Cd5S3Te2 (space group Imm2)
functional: PBEsol
lowest optical phonon at the zone centre (negative if imaginary): 29.49 cm⁻¹

CuSr2Ge2, film with its surfaces parallel to the (010) planes, thickness t ≈ 9 Å (ordered-cell indices)
functional: PBEsol
density of states within about 0.2 eV of the Fermi level: 0.593 states/eV per atom

Al3Co2Fe (space group P4/mmm)
functional: LDA
computed band gap: 0.0 eV

Cs3Cl2Br (space group P-3m1), Se_Br, on 1 of 4 sublattice sites
functional: EV93
computed widest gap near the Fermi level: 3.780 eV
computed gap between filled and empty levels: 0.000 eV

AgLi2NaI4 (space group I-42m), (100) surface, 16.5 Å slab
functional: PBEsol
surface energy: 0.3 J/m²

B2 HgCa
functional: r²SCAN
computed band gap: 0.0 eV
measured: band gap 0 eV (B2 (CsCl type), a metal, no gap)

SnGeC8 (space group Cm)
functional: HSE06
computed band gap: 0.8 eV

AlRh5, film with its surfaces parallel to the (101) planes, thickness ≈ 11 Å, indexed as {331} in the underlying cubic cell
functional: HSE06
work function: 4.6 eV